DFT results

When ZrTi3Te8 [No. 166] (-1.5% uniaxial deformation along [1-100]) is calculated with OFR2, the D(E) averaged from about 0.4 eV below to about 0.4 eV above E_F is 0.426 states/eV per atom. We ran hybrid DFT (HSE06) on NbPt3S8 [No. 164] and found that its theoretical E_gap is 0.00 eV.